Computed values

HSE06 run on RbAuS in P-6m2 finished: density of states within about 0.2 eV of the Fermi level = 0.038 states/eV per atom
optPBE-vdW run on InGa4N2As3 in R3m finished: lowest optical phonon at the zone centre (negative if imaginary) = 33.65 cm⁻¹
HSE06 run on La4Ga2Al in R-3m finished: calculated band gap = 0.00 eV
PET-OMAD-S (machine-learned potential) run on RhAsS in P2₁3 finished: bulk modulus = 150 GPa
HSE06 run on Ag₂ScGaSe₄ (silver scandium gallium selenide) in I4̄ finished: calculated band gap = 2.41 eV
PBEsol run on CaBiSe₃ (calcium bismuth selenide) in C2/m finished: formation energy = -0.84 eV per atom
HSE06 run on Hf₃ZrC₂N₂ in P6̄m2 finished: calculated band gap = 0.00 eV
PET-OMat-S+D3(BJ) (machine-learned potential) run on t-zirconium oxide, sheared by +4.5% between the [100] and [001] axes finished: energy relative to the unstrained cell = 2.173 meV/atom, shear stress = 1.302 GPa
PET-MAD-S 1.6 (machine-learned potential) run on Sn₃Pb₃C₄Ge₂ in Cm finished: transverse speed of sound in a polycrystal = 2.332 km/s, elastic Debye temperature = 280.2 K
DSH run on K₂ThSnS₄ (potassium thorium tin sulfide) in P2/m, lattice parameters set to Tl₂ThSnS₄ values finished: calculated smallest direct gap = 2.551 eV
TM run on intermetallic Y₂PtAu in P4/mmm (remark: doubtful) finished: density of states within about 0.2 eV of the Fermi level = 0.718 states/eV per atom, mean Fermi velocity = 5.282 10⁵ m/s
r2SCAN run on ZrVGe (zirconium vanadium germanide) in P4/nmm finished: density of states within about 0.2 eV of the Fermi level = 0.431 states/eV per atom